the gas-phase oxygen transfer Ir(Me-amd)(CO) + N2O → IrO(Me-amd)(CO) + N2, Me-amd: N,N'-dimethylacetamidinate; PW6B95-D3(BJ)//ωB97X-D3(BJ) (remark: the same calculation in ωB97M-V missed its lab check on activation energies; strong spin-orbit coupling is left out; a far lower saddle may exist); activation enthalpy at 298 K (from separated reactants, triplet path) 55.8 kJ/mol
gas-phase formation of SiHCl<sub>2</sub>OCH<sub>2</sub>CH<sub>3</sub> and H<sub>2</sub> from SiH<sub>2</sub>Cl<sub>2</sub> and CH<sub>3</sub>CH<sub>2</sub>OH by protonolysis; PBE0-D3(BJ)//ωB97X-D3(BJ) (remark: the same calculation in ωB97M-V missed its lab check on activation energies); activation enthalpy at 298 K (from separated reactants, singlet path) 95.8 kJ/mol
gas-phase protolysis SiH(CH3)3 + CH3C(O)OH → SiH(CH3)2(OC(CH3)(O)) + CH4; CCSD(T)//ωB97X-D3(BJ) (remark: the same calculation in ωB97M-V missed its lab check on activation energies); activation enthalpy at 298 K (from separated reactants, singlet path) 161.6 kJ/mol
the gas-phase protolysis GeH3F + HF → GeH2F2 + H2; r2SCAN-D4//ωB97X-D3(BJ) (remark: the same calculation in ωB97M-V missed its lab check on activation energies); activation enthalpy at 298 K (from separated reactants, singlet path) 105.3 kJ/mol
the gas-phase protolysis PtF6 + N2H4 → Pt(NH2NH)F5 + HF; PW6B95-D3(BJ)//ωB97X-D3(BJ) (remark: the same calculation in ωB97M-V missed its lab check on activation energies; strong spin-orbit coupling is left out); activation enthalpy at 298 K (from separated reactants, triplet path) -191.2 kJ/mol
RhH(CO)<sub>3</sub> + CH<sub>3</sub>OH → RhH<sub>2</sub>(CH<sub>3</sub>O)(CO)<sub>3</sub> (gas phase, oxidative addition); ωB97M-V//ωB97X-D3(BJ) (remark: this method missed its lab check on activation energies); activation enthalpy at 298 K (from separated reactants, singlet path) 150.9 kJ/mol
the gas-phase oxidative addition Ru(dmbd)(CO)2 + H2S → RuH(dmbd)(SH)(CO)2, dmbd: 2,3-dimethylbutadiene; PBE0-D3(BJ)//ωB97X-D3(BJ) (remark: the same calculation in ωB97M-V missed its lab check on activation energies); activation enthalpy at 298 K (from separated reactants, singlet path) -40.4 kJ/mol
gas-phase metathesis of MoF<sub>5</sub> with SiH<sub>3</sub>N(CH<sub>3</sub>)<sub>2</sub> to form Mo(N(CH<sub>3</sub>)<sub>2</sub>)F<sub>4</sub> and SiH<sub>3</sub>F; PBE0-D3(BJ)//ωB97X-D3(BJ) (ωB97X-V for some structures) (remark: not checked against measurements); activation enthalpy at 298 K (from separated reactants, doublet path) -57.2 kJ/mol
vapor-phase conversion of TiI4 to Ti(CH3C(O)O)I3 by protonolysis with CH3C(O)OH (byproduct HI); ωB97M-V//ωB97X-D3(BJ) (remark: this method missed its lab check on activation energies); activation enthalpy at 298 K (from separated reactants, singlet path) 14.8 kJ/mol
the gas-phase ligand exchange SiF4 + Si(CH3)3(N(CH3)2) → SiF3N(CH3)2 + SiF(CH3)3; PW6B95-D3(BJ)//ωB97X-D3(BJ) (remark: not checked against measurements); activation enthalpy at 298 K (from separated reactants, singlet path) 52.7 kJ/mol
homogeneous gas reaction of NiCl<sub>2</sub> with N<sub>2</sub>O yielding NiOCl<sub>2</sub> and N<sub>2</sub> by transfer of an oxygen atom; ωB97M-V//ωB97X-D3(BJ) (remark: this method missed its lab check on activation energies; a far lower saddle may exist); activation enthalpy at 298 K (from separated reactants, quintet path) 261.8 kJ/mol
gas-phase protolysis Pt(MeCp)(CH3)2(OH) + H2O → Pt(MeCp)(CH3)(OH)2 + CH4; ωB97M-V//ωB97X-D3(BJ) (remark: this method missed its lab check on activation energies); activation enthalpy at 298 K (from separated reactants, singlet path) 170.3 kJ/mol